Calculations on tetragonal TaNb2BiO10 [P-4] with PBEsol (remark: doubtful) yield a harmonic mean of the directional hole effective masses of 2.063 m₀. With PBEsol, we obtain for a nanosheet of W2S3Se a harmonic mean of the directional hole effective masses of 0.426 m₀. Calculations on monoclinic SnSi5C6 [Pm] (-0.75% biaxial strain in the (001) plane) with GFN1-xTB (tight binding) yield a harmonic mean of the directional hole effective masses of 0.905 m₀, a strain energy per atom of 1.902 meV/atom and a mean in-plane normal stress in the tension-positive convention of -3.579 GPa. With PBEsol, we obtain for CsLiZnF4 [P4/mmm] (at 8 GPa) a harmonic mean of the directional hole effective masses of 1.345 m₀. Calculations on scheelite-type silver(I) perrhenate (+2.4% biaxial strain in the (100) plane) with WC (remark: doubtful) yield a harmonic mean of the directional hole effective masses of 2.132 m₀. Calculations on Sc7InN8 [C2/m] (+1% biaxial strain in the (010) plane, other dimensions held) with PBEsol yield a harmonic mean of the directional hole effective masses of 0.364 m₀. Calculations on hexagonal K5NaTe3 [P-62m] with r2SCAN (remark: doubtful) yield a harmonic mean of the directional hole effective masses of 1.282 m₀. With PBE+D3, we obtain for rhombohedral MgZnSe2 [R3m] a harmonic mean of the directional hole effective masses of 0.311 m₀.